scheelite-type CaZnF4 by DFT-r2SCAN -> elongation of the equilibrium morphology 1, flatness of the equilibrium crystal shape 1.09, proportion of the equilibrium particle surface occupied by the dominant facet type 36 %, ⟨γ⟩_Wulff 0.64 J/m^2, E_form (5 nm NP) -3.341 eV per atom, sphericity Ψ of the equilibrium particle shape 0.948
Nb4AlC2 (space group P63/mmc) by DFT-PBEsol -> bulk modulus B 207 GPa
TaRuPd2 (space group I4/mmm) by DFT-r2SCAN -> total magnetic moment per atom 0.21 μB/atom
Y2C electride by r2SCAN+D4 -> shear modulus 33 GPa, Young's modulus E 86 GPa
V3W5 (space group P4/mmm) by DFT-r2SCAN -> total magnetic moment per atom 0.00 μB/atom
Sr23Ca9O32 (space group P4/mmm) by r2SCAN0 -> mean atomic volume 16.1 Å³/atom
Cu2BeGeTe4 (space group I-4), (102) facet by r2SCAN+rVV10 (remark: may be polar) -> surface energy σ 0.59 J/m^2
Ge6Sb7Te16 (space group P1), no spin by r2SCAN+rVV10 -> crystallographic density D_x 6.09 g cm⁻³, atomisation energy per atom 2.93 eV per atom, density of states at the Fermi level 0.18 per eV per atom
Sr3Al2As4 (space group C2/c) by DFT-HSE06 -> computed band-gap energy 1.80 eV
sodalite-type Ca4Al6O12Te by DFT-r2SCAN -> crystallographic density D_x 2.78 g cm⁻³, decomposition energy ΔE_d (compound minus competing phases) -5 meV/atom, atomisation energy per atom 6.09 eV per atom
Sb(BF4)F4 (space group P21/c) by DFT-r2SCAN -> shear modulus 5 GPa, Young's modulus E 12 GPa
Ba4SbCl5 (space group Pmn21) by DFT-r2SCAN -> shear modulus 12 GPa, Young's modulus E 30 GPa
Ag8Ga7AlTe8S8 (space group P1) by HSEsol -> total magnetic moment per atom 0.00 μB/atom
β-As2Te3 (space group R-3m) by rev-vdW-DF2 -> crystallographic density D_x 6.26 g cm⁻³, decomposition energy ΔE_d (compound minus competing phases) -5 meV/atom [measured: As2Te3 (monoclinic, C2/m): density 6.25 g/cm³]
Y2TeSe2 (space group Immm) by r2SCAN+rVV10 -> total magnetic moment per atom 0.00 μB/atom
Y6Te2S3 (space group C2/m) by DFT-r2SCAN -> elongation of the equilibrium morphology 1.01, flatness of the equilibrium crystal shape 1.015, proportion of the equilibrium particle surface occupied by the dominant facet type 65 %, ⟨γ⟩_Wulff 0.60 J/m^2, E_form (5 nm NP) -1.607 eV per atom, sphericity Ψ of the equilibrium particle shape 0.81
BaSr3O4 (space group Pm-3m), Li on Sr's site by r2SCAN, against HSE06's band edges -> defect acceptor level above the valence band edge 0.54 eV, depth of the defect's deepest level from the nearer band edge 0.54 eV
Ba2SiSe4 (space group P21/m), (011) facet by DFT-r2SCAN -> surface energy σ 0.28 J/m^2
fluorite-type AuAl2, (111) facet by DFT-r2SCAN -> E_vac − E_F 4.51 eV
Ga2Si2O7 (space group P21/c) by G₀W₀@r2SCAN -> one-shot GW band gap 7.15 eV
Y3NiAl3Ge2 (space group P-62m) by DFT-r2SCAN -> total magnetic moment per atom 0.00 μB/atom
BaCoSiO4 (space group P63) by r2SCAN+U (remark: the magnetic order is undecided) -> maximum on-site magnetic moment 2.50 Bohr magnetons, magnetic polarization J 0.00 T, lowest energy among non-FM spin configurations, referenced to FM -1 meV per magnetic atom
ZrFe6Ge4 (space group R-3m), (0001) facet by RPBE -> DFT-RPBE adsorption energy E_ads of H -0.47 eV, energy of adsorption of CH3 (GGA-RPBE) 0.60 eV, ΔE(*H) − ΔE(*CH3) (GGA-RPBE) -1.06 eV
Sc2NiSi2 (space group C2/m) by r2SCAN+rVV10 -> crystallographic density D_x 4.25 g cm⁻³, decomposition energy ΔE_d (compound minus competing phases) 3 meV/atom, atomisation energy per atom 5.50 eV per atom, density of states at the Fermi level 0.42 per eV per atom
LuBi8In3Nb4O28 (space group P2/m) by DFT-HSE06 -> ΔH_f -1.86 eV per atom
Y3Au4Ga7 (space group Immm) by DFT-r2SCAN -> mean atomic volume 18.9 Å³/atom
ZrAl2Ge (space group I-4m2) by DFT-r2SCAN -> ΔH_f -0.45 eV per atom
Cs4TlI5 (space group I4) by r2SCAN+rVV10 -> total magnetic moment per atom 0.00 μB/atom
Ag3In (space group Fm-3m) by DFT-r2SCAN -> total magnetic moment per atom 0.00 μB/atom
β-HgB4O7, (100) facet by DFT-r2SCAN -> surface energy σ 0.93 J/m^2
Sr2NiGa (space group Amm2) by DFT-r2SCAN -> bulk modulus B 31 GPa
Sc2RuRh (space group Fm-3m) by DFT-r2SCAN -> crystallographic density D_x 7.46 g cm⁻³, decomposition energy ΔE_d (compound minus competing phases) -4 meV/atom, atomisation energy per atom 5.80 eV per atom, density of states at the Fermi level 0.47 per eV per atom